loss of one Cl atom from adsorbed MoCl₅ to the Mo(321) surface, leaving MoCl₄* and Cl*, at a NH precoverage of 10.8 per nm², 1.11 nm² cell / harmonic transition-state theory on rev-vdW-DF2 (remark: this method missed its lab check on clean surfaces' barriers; the saddle has no imaginary mode on a rigid slab; the layer rearranges into a higher form than its reference, and a lower one may exist; may be too fast, as any rise to the separated fragments isn't counted) / log10 of the reactive uptake coefficient at 300 °C, excluding site blocking by the layer 0.0
loss of one H atom from adsorbed Ir(CH₂CHCH₂)₃ to the Ir(111) surface, leaving Ir(CH₂CHCH₂)₂(CH₂CCH₂)* and H*, at a CO precoverage of 5.6 per nm², 1.61 nm² cell / harmonic transition-state theory on rev-vdW-DF2 (remark: this method missed its lab check on clean surfaces' barriers; the barrier may be too low, as DFT didn't follow the whole path; any barrier to entering the layer is left out; may be too fast, as any rise to the separated fragments isn't counted) / log10 of the reactive uptake coefficient at 300 °C, excluding site blocking by the layer 0.0
loss of one H atom from adsorbed HCOOH to the Ru(0001) surface, leaving COOH* and H*, at a C₂H₅ precoverage of 4.9 per nm², 1.02 nm² cell / harmonic transition-state theory on rev-vdW-DF2 (remark: this method missed its lab check on clean surfaces' barriers; the layer has a lower arrangement that the search missed; the search may have missed a lower arrangement of the layer; the barrier may be far too high, as the top wasn't joined to the reactant; any barrier to entering the layer is left out; no saddle, as the path falls straight to the products) / log10 of the reactive uptake coefficient at 300 °C, excluding site blocking by the layer -0.4
the reaction N2H4* → 2 NH2* on Rh(211) precovered with 1.7 (Cp) per nm², 1.78 nm² cell / harmonic transition-state theory on optB88-vdW//rev-vdW-DF2 (remark: the same calculation in rev-vdW-DF2 missed its lab check on clean surfaces' barriers; the search may have missed a lower arrangement of the layer; any barrier to entering the layer is left out) / log10 of the reactive uptake coefficient at 300 °C, excluding site blocking by the layer 0.0
TiBr₄* dissociation into TiBr₃* and Br* on Al-terminated Al₃Ti(110) with 17.1 preadsorbed H atoms per nm², 1.4 nm² cell / harmonic transition-state theory on r2SCAN+rVV10//rev-vdW-DF2 (remark: the same calculation in rev-vdW-DF2 missed its lab check on clean surfaces' barriers; the layer rearranges into a higher form than its reference, and a lower one may exist; the search may have missed a lower arrangement of the layer; any barrier to entering the layer is left out; may be too fast, as any rise to the separated fragments isn't counted) / log10 of the reactive uptake coefficient at 300 °C, excluding site blocking by the layer 0.0
reaction Ni(EtCp)2* → Ni(EtCp)* + (EtCp)* on Ni/Si-terminated NiSi(111) precovered with 5.2 Cl per nm², 1.54 nm² cell / harmonic transition-state theory on RPBE//rev-vdW-DF2 (remark: the layer rearranges into a higher form than its reference, and a lower one may exist; the search may have missed a lower arrangement of the layer; a lower path may have been missed; any barrier to entering the layer is left out; DFT didn't follow the whole path; the saddle is mainly another motion than the bond's breaking; may be too fast, as any rise to the separated fragments isn't counted) / log10 of the reactive uptake coefficient at 300 °C, excluding site blocking by the layer -27.7
the reaction SiH2I2* → SiHI2* + H* on Si-terminated tetragonal WSi2(112) precovered with 6.4 Br per nm², 1.24 nm² cell / harmonic transition-state theory on RPBE//rev-vdW-DF2 (remark: the layer has a lower arrangement that the search missed; the surface itself rearranges; the layer rearranges into a higher form than its reference, and a lower one may exist) / log10 of the reactive uptake coefficient at 300 °C, excluding site blocking by the layer -31.4
the reaction SiH3CH3* → CH3* + SiH3* on Si-terminated C54-TiSi2(111) precovered with 10.3 Cl per nm², 1.36 nm² cell / harmonic transition-state theory on r2SCAN+rVV10//rev-vdW-DF2 (remark: the same calculation in rev-vdW-DF2 missed its lab check on clean surfaces' barriers; the layer has a lower arrangement that the search missed; the barrier may be too high, as the path starts above the reactants' lowest state; the surface itself rearranges; counts from the reactant's rearranged layer; the top may be too high, as its layer is in a higher form than the reactant's; may include a further rebuilding of the surface) / log10 of the reactive uptake coefficient at 300 °C, excluding site blocking by the layer -28.3
reaction H₂* → 2 H* on Si-terminated TaSi₂(101̄2) precovered with 9.2 Cl per nm², 1.53 nm² cell / harmonic transition-state theory on rev-vdW-DF2 (remark: this method missed its lab check on clean surfaces' barriers; the layer has a lower arrangement that the search missed; the surface itself rearranges; counts from the reactant's rearranged layer; the top may be too high, as its layer is in a higher form than the reactant's; may include a further rebuilding of the surface; the layer is metastable; getting through the layer probably has a higher barrier) / log10 of the reactive uptake coefficient at 300 °C, excluding site blocking by the layer -6.0
decomposition of Si₂H₆* to SiH₃SiH₂* + H* over silicon-terminated tetragonal MoSi₂(112) with preadsorbed chlorine (4.8 atoms/nm²), 1.24 nm² cell / harmonic transition-state theory on RPBE//rev-vdW-DF2 (remark: the surface itself rearranges; the layer rearranges into a higher form than its reference, and a lower one may exist; any barrier to entering the layer is left out; only an estimate, as no saddle converged) / log10 of the reactive uptake coefficient at 300 °C, excluding site blocking by the layer -17.4
reaction ScCp2Cl* → Sc(cyclo[CCHCHCHCH])CpCl* + H* on Al/Sc-terminated Al3Sc(111) precovered with 2.5 (Cp) per nm², 2.03 nm² cell / harmonic transition-state theory on rev-vdW-DF2 (remark: this method missed its lab check on clean surfaces' barriers; the surface itself rearranges; any barrier to entering the layer is left out; may be too fast, as any rise to the separated fragments isn't counted) / log10 of the reactive uptake coefficient at 300 °C, excluding site blocking by the layer -6.4
the reaction Pt(CH3)3(Cp)* → Pt(CH3)2(Cp)* + CH3* on Si-terminated PtSi(011) (axes b < a < c) precovered with 2.5 H per nm², 1.58 nm² cell / harmonic transition-state theory on r2SCAN+rVV10//rev-vdW-DF2 (remark: the same calculation in rev-vdW-DF2 missed its lab check on clean surfaces' barriers; any barrier to entering the layer is left out; only an estimate, as no saddle converged; may be too fast, as any rise to the separated fragments isn't counted) / log10 of the reactive uptake coefficient at 300 °C, excluding site blocking by the layer -1.0
reaction Cu(hfac)(cod)* → Cu(cyclo[CH2CH2CHCHCH2CHCHCH])(hfac)* + H* on Al-terminated θ-CuAl2(001) precovered with 21.9 Cu per nm², 1.83 nm² cell, cod: 1,5-cyclooctadiene, hfac: hexafluoroacetylacetonate / harmonic transition-state theory on rev-vdW-DF2 (remark: this method missed its lab check on clean surfaces' barriers; the barrier may be far too high, as the path may not begin at the reactant's lowest pose; counts from the reactant's rearranged layer; the top may be too high, as its layer is in a higher form than the reactant's; the layer is metastable; may be too fast, as any rise to the separated fragments isn't counted) / log10 of the reactive sticking probability at 300 °C 0.0
RuCl₄* dissociation into RuCl₃* and Cl* on Al-terminated RuAl(100) with 16.7 preadsorbed H atoms per nm², 1.07 nm² cell / harmonic transition-state theory on r2SCAN+rVV10//rev-vdW-DF2 (remark: the same calculation in rev-vdW-DF2 missed its lab check on clean surfaces' barriers; the layer rearranges into a higher form than its reference, and a lower one may exist; any barrier to entering the layer is left out; may be too fast, as any rise to the separated fragments isn't counted; may be bound too weakly, as this method favours another spin) / log10 of the reactive uptake coefficient at 300 °C, excluding site blocking by the layer 0.0
the reaction Al(C2H5)3* → Al(C2H5)2* + C2H5* on Al/Ni-terminated NiAl(110) precovered with 1.2 acac per nm², 1.64 nm² cell, acac: acetylacetonate / harmonic transition-state theory on RPBE//rev-vdW-DF2 (remark: may be too fast, as any rise to the separated fragments isn't counted) / log10 of the reactive uptake coefficient at 300 °C, excluding site blocking by the layer -13.7
loss of one Cl atom from adsorbed ZnCl₂ to the W(110) surface, leaving ZnCl* and Cl* / harmonic transition-state theory on r2SCAN+rVV10//rev-vdW-DF2 (remark: the same calculation in rev-vdW-DF2 missed its lab check on barriers; no saddle was found on the path) / log10 of the reactive sticking probability at 300 °C 0.0